We ran mBEEF on Al$_{2}$MoZn (#119) and found that its volume is 14.3 Å³ per atom.

When Nb$_{2}$S$_{4}$SeTe$_{3}$W$_{2}$ (#6) is calculated with r2SCAN+rVV10, the volume is 22.0 Å³ per atom.